DFT results

HSE06 ΔSCF on r2SCAN+rVV10 geometries gives a C atom (in C12H33HfN4; bonded to 3 H and N; C-N 1.48 Å) of reacted Hf(NEtMe)4 (turned into C12H33HfN4 (with H from the slab, on O)) on non-crystalline SiO₂ carrying 4.1 OH per nm² of surface (adsorbate coverage of 0.69 per nm²) (remark: its lab check passed, but had no case like this; one small patch, and a learned potential made the glass; the surface is metastable, as it has a lower form; other products may be lower) a C 1s BE (vs. E_vac of the adsorbate-free surface, one-point calibration to experiment) of 290.69 eV.